Task: estimate the B2GP-PLYP-D3(BJ)//ωB97X-D3(BJ) result for the gas-phase dissociation CI2 → CI + I (remark: not checked against measurements).
Answer: bond dissociation energy at 0 K 2.08 eV

Q: What does CCSD(T)//ωB97X-D3(BJ) give for the gas-phase dissociation Mo(O)Me → MoO + CH3 (remark: not checked against measurements; some of this molecule's thresholds have a large triples correction)?
A: The bond dissociation energy at 0 K is 2.86 eV.

Task: estimate the ωB97M-V//ωB97X-D3(BJ) result for the gas-phase dissociation MoPhF5 → MoPhF4 + F (remark: not checked against measurements).
Answer: bond dissociation energy at 0 K 2.89 eV

Task: estimate the ωB97M-V//ωB97X-D3(BJ) result for the gas-phase dissociation ZnClBr → ZnCl + Br (remark: not checked against measurements).
Answer: bond dissociation energy at 0 K 3.80 eV

Q: What does r2SCAN-D4//ωB97X-D3(BJ) give for the removal of one chlorine atom from an isolated RhCl₂Br molecule to leave RhClBr (remark: not checked against measurements; a ground state's spin is unsure)?
A: The bond dissociation energy at 0 K is 2.38 eV.

Task: estimate the r2SCAN-D4//ωB97X-D3(BJ) result for the gas-phase dissociation Ni(EtCp)(OH) → Ni(EtCp) + OH (remark: not checked against measurements).
Answer: bond dissociation energy at 0 K 4.41 eV

Q: What does CCSD(T)//ωB97X-D3(BJ) give for the removal of one fluorine atom from an isolated SiHFCl molecule to leave SiHCl (remark: not checked against measurements)?
A: The bond dissociation energy at 0 K is 5.10 eV.

Q: What does B2GP-PLYP-D3(BJ)//ωB97X-D3(BJ) give for the gas-phase dissociation Rh(Me-amd)(C2H4) → Rh(Me-amd) + C2H4 (Me-amd: N,N'-dimethylacetamidinato) (remark: not checked against measurements; a ground state's spin is unsure; spin-contaminated)?
A: The bond dissociation energy at 0 K is 2.25 eV.

Q: What does B2GP-PLYP-D3(BJ)//ωB97X-D3(BJ) give for the gas-phase dissociation Al(SiMe3)Cl2 → Al(SiMe3)Cl + Cl (remark: not checked against measurements)?
A: The bond dissociation energy at 0 K is 4.96 eV.

Q: What does PBE0-D3(BJ)//ωB97X-D3(BJ) give for the gas-phase dissociation Hf(NMe2)3(OiPr) → Hf(NMe2)3 + OiPr (remark: not checked against measurements)?
A: The bond dissociation energy at 0 K is 5.17 eV.

Task: estimate the ωB97M-V//ωB97X-D3(BJ) result for the removal of one chlorine atom from an isolated ZnCl(OAc) molecule to leave Zn(OAc) (remark: not checked against measurements).
Answer: bond dissociation energy at 0 K 4.46 eV

Q: What does PBE0-D3(BJ)//ωB97X-D3(BJ) give for the gas-phase dissociation GeCl3(NiPr2) → GeCl2(NiPr2) + Cl (remark: not checked against measurements)?
A: The bond dissociation energy at 0 K is 3.70 eV.

Q: What does ωB97M-V//ωB97X-D3(BJ) give for the gas-phase dissociation Ru(EtCp)Me(CO)2 → Ru(EtCp)Me(CO) + CO (remark: not checked against measurements)?
A: The bond dissociation energy at 0 K is 1.93 eV.

Q: What does ωB97M-V//ωB97X-D3(BJ) give for the gas-phase dissociation CN → N + C (parent molecule: cyano radical) (remark: not checked against measurements)?
A: The bond dissociation energy at 0 K is 7.47 eV.

Q: What does r2SCAN-D4//ωB97X-D3(BJ) give for the removal of one chlorine atom from an isolated HfF₃Cl molecule to leave HfF₃ (remark: not checked against measurements)?
A: The bond dissociation energy at 0 K is 5.31 eV.

Task: estimate the B2GP-PLYP-D3(BJ)//ωB97X-D3(BJ) result for the removal of one bromine atom from an isolated COBr₂ molecule to leave COBr (remark: not checked against measurements).
Answer: bond dissociation energy at 0 K 2.33 eV

Q: What does PBE0-D3(BJ)//ωB97X-D3(BJ) give for the gas-phase dissociation Hf(NH2)(NMe2)2 → Hf(NMe2)2 + NH2 (remark: not checked against measurements)?
A: The bond dissociation energy at 0 K is 4.33 eV.

Q: What does ωB97M-V//ωB97X-D3(BJ) give for the removal of one fluorine atom from an isolated SiHFI₂ molecule to leave SiHI₂ (remark: not checked against measurements)?
A: The bond dissociation energy at 0 K is 6.34 eV.

Q: What does CCSD(T)//ωB97X-D3(BJ) give for the removal of one hydrogen atom from an isolated SiH(OH)₃ molecule to leave Si(OH)₃ (remark: not checked against measurements)?
A: The bond dissociation energy at 0 K is 4.15 eV.

Q: What does r2SCAN-D4//ωB97X-D3(BJ) give for the gas-phase dissociation MoCpCl → MoCl + Cp (remark: not checked against measurements)?
A: The bond dissociation energy at 0 K is 3.60 eV.

Q: What does B2GP-PLYP-D3(BJ)//ωB97X-D3(BJ) give for the gas-phase dissociation HfCl3(OH) → HfCl3 + OH (remark: not checked against measurements)?
A: The bond dissociation energy at 0 K is 5.81 eV.

Task: estimate the r2SCAN-D4//ωB97X-D3(BJ) result for the gas-phase dissociation AlMe2(NiPr2) → AlMe(NiPr2) + CH3 (remark: not checked against measurements).
Answer: bond dissociation energy at 0 K 3.25 eV

Q: What does B2GP-PLYP-D3(BJ)//ωB97X-D3(BJ) give for gas-phase AlCl₂(NCO) fragmentation yielding AlCl₂ and NCO (remark: not checked against measurements)?
A: The bond dissociation energy at 0 K is 5.27 eV.

Q: What does B2GP-PLYP-D3(BJ)//ωB97X-D3(BJ) give for the gas-phase dissociation InMe2(acac) → InMe2 + acac (acac: acetylacetonato) (remark: not checked against measurements)?
A: The bond dissociation energy at 0 K is 4.24 eV.

Q: What does CCSD(T)//ωB97X-D3(BJ) give for gas-phase Sr(O₂CH)₂ fragmentation yielding Sr(O₂CH) and O₂CH (remark: not checked against measurements)?
A: The bond dissociation energy at 0 K is 5.74 eV.

Task: estimate the B2GP-PLYP-D3(BJ)//ωB97X-D3(BJ) result for the gas-phase dissociation GeMe3(NH2) → GeMe2(NH2) + CH3 (remark: not checked against measurements).
Answer: bond dissociation energy at 0 K 3.28 eV

Task: estimate the r2SCAN-D4//ωB97X-D3(BJ) result for the gas-phase dissociation RuCpCl → RuCp + Cl (remark: not checked against measurements).
Answer: bond dissociation energy at 0 K 5.09 eV

Q: What does r2SCAN-D4//ωB97X-D3(BJ) give for the gas-phase dissociation SnClI2 → SnClI + I (remark: not checked against measurements)?
A: The bond dissociation energy at 0 K is 1.08 eV.

Task: estimate the r2SCAN-D4//ωB97X-D3(BJ) result for the gas-phase dissociation Hf(NH2)(NMe2) → Hf(NMe2) + NH2 (remark: not checked against measurements).
Answer: bond dissociation energy at 0 K 4.17 eV

Task: estimate the ωB97M-V//ωB97X-D3(BJ) result for the gas-phase dissociation AlMe(OSiH3) → Al(OSiH3) + CH3 (remark: not checked against measurements).
Answer: bond dissociation energy at 0 K 1.25 eV

Q: What does B2GP-PLYP-D3(BJ)//ωB97X-D3(BJ) give for the gas-phase dissociation Mg(NMe2) → Mg + NMe2 (remark: not checked against measurements)?
A: The bond dissociation energy at 0 K is 1.31 eV.

Task: estimate the ωB97M-V//ωB97X-D3(BJ) result for the removal of one bromine atom from an isolated TeBr₃ molecule to leave TeBr₂ (remark: not checked against measurements).
Answer: bond dissociation energy at 0 K 0.95 eV